Calculated properties

With HSE06, we obtain for Sn2NiCu3Ag2 (space group No. 25) an electronic DOS in a window of about ±0.4 eV centered on the Fermi energy of 0.275 states/eV per atom.
With PBEsol, we obtain for the Zn8Ag2Ir (001) surface (space group No. 71) (film thickness 11.4 Å) a work function Φ of 4.18 eV.
Calculations on the AuCuCs2Br6 (100) surface (space group No. 139) (film thickness 11.3 Å) with HISS+SOC yield a valence band maximum below the vacuum level of 6.89 eV.
Calculations on Co substituting for Ru (8-fold site) in Ru4NbY3 (space group No. 123) (1 out of 16) with HISS yield an electronic DOS in a window of about ±0.4 eV centered on the Fermi energy of 0.294 states/eV per atom.